DFT results

Task: estimate the transition-state theory on rev-vdW-DF2//r²SCAN+rVV10 result for Mo(CO)6 adsorbed on aminated monoclinic HfO2(001), with 3.8 bridging NH2 and 3.8 bridging OH per nm² (1.06 nm² cell, gas at 10 Pa) (remark: not checked against measurements; the slab has a lower form).
Answer: log10(θ) at adsorption-desorption equilibrium for the intact molecule, 250 °C, reactions ignored -9.7

Q: What does transition-state theory on optB88-vdW//r²SCAN+rVV10 give for tricarbonyl(1,3-cyclohexadiene)ruthenium adsorbed on a full inhibitor layer of 3-hexyne (bound by hexyne → C6H9* + ½ H2; 2.8 per nm²), less one molecule per cell, on bare TiN(100) slab (cell footprint 1.78 nm², gas pressure set to 10 Pa) (remark: not checked against measurements; with estimated vibrations)?
A: The log10(θ) at adsorption-desorption equilibrium for the intact molecule, 250 °C, reactions ignored is -5.4.

Q: What does transition-state theory on rev-vdW-DF2//r²SCAN+rVV10 give for MoOCl4 adsorbed on (2×1) oxygen-covered W(110) surface (½ ML in threefold sites) (cell footprint 1.13 nm², gas pressure set to 10 Pa) (remark: not checked against measurements; a structure isn't fully relaxed; includes a rearrangement of the surface)?
A: The log10(θ) at adsorption-desorption equilibrium for the intact molecule, 250 °C, reactions ignored is 0.0.

Task: estimate the transition-state theory on r²SCAN+rVV10 result for dicarbonyl(methylcyclopentadienyl)(nitrosyl)molybdenum adsorbed on a full inhibitor layer of bis(dimethylamino)dimethylsilane (bound by SiMe2(NMe2)2 + H* → SiC4H12N* + C2H7N; 2.1 per nm²) on a-SiO₂ with an OH site density of 4.1 sites/nm² (cell footprint 1.45 nm², gas pressure set to 10 Pa) (remark: not checked against measurements; one patch of a glass that a learned potential made; the slab has a lower form; with estimated vibrations).
Answer: log10(θ) at adsorption-desorption equilibrium for the intact molecule, 250 °C, reactions ignored -7.4

Task: estimate the transition-state theory on r²SCAN+rVV10 result for HfCl4 adsorbed on a full inhibitor layer of CF3C2H4SH (bound by CF3C2H4SH → C3H4SF3* + ½ H2; 6.1 per nm²) on clean Cu(111) surface (cell footprint 1.48 nm², gas pressure set to 10 Pa) (remark: not checked against measurements; with estimated vibrations).
Answer: log10(θ) at adsorption-desorption equilibrium for the intact molecule, 250 °C, reactions ignored -10.1

Q: What does transition-state theory on optB88-vdW//r²SCAN+rVV10 give for MoO2Cl2 adsorbed on a full inhibitor layer of bis(dimethylamino)dimethylsilane (bound by SiMe2(NMe2)2 + H* → SiC4H12N* + C2H7N; 2.0 per nm²), less one molecule per cell, on amorphous MoO₃ slab with a surface OH density of 4.1 per nm², modeling the native oxide on molybdenum (cell footprint 1.46 nm², gas pressure set to 10 Pa) (remark: not checked against measurements; one patch of a glass that a learned potential made; with estimated vibrations)?
A: The log10(θ) at adsorption-desorption equilibrium for the intact molecule, 400 °C, reactions ignored is -7.0.

Q: What does transition-state theory on r²SCAN+rVV10 give for tetrakis(dimethylamido)hafnium adsorbed on a full inhibitor layer of 1,3-diisopropylimidazol-2-ylidene (bound by IiPr → C9H15N2* + ½ H2; 1.9 per nm²), less one molecule per cell, on bare Ru(0001) (1.57 nm² cell, gas at 10 Pa) (remark: not checked against measurements; it binds more strongly between the inhibitors; rates may be too high at low temperature; with estimated vibrations)?
A: The log10(θ) at adsorption-desorption equilibrium for the intact molecule, 250 °C, reactions ignored is -4.3.

Task: estimate the transition-state theory on optB88-vdW//r²SCAN+rVV10 result for MoF6 adsorbed on a full inhibitor layer of (dimethylamino)trimethylsilane (bound by SiMe3(NMe2) → SiC5H14N* + ½ H2; 2.0 per nm²) on clean Mo(110) surface (cell footprint 1.54 nm², gas pressure set to 10 Pa) (remark: not checked against measurements; with estimated vibrations).
Answer: log10(θ) at adsorption-desorption equilibrium for the intact molecule, 400 °C, reactions ignored 0.0